Computed values

VSi (space group Cmmm) was studied in DFT-PBEsol, where its lowest Γ-point phonon frequency excluding acoustic modes (imaginary reported as negative) equals -63.30 cm⁻¹.
ScGaN2 (space group P3m1) was studied in PET-MAD-S 1.6 (machine-learned potential), where its lowest Γ-point phonon frequency excluding acoustic modes (imaginary reported as negative) equals 150.2 cm⁻¹.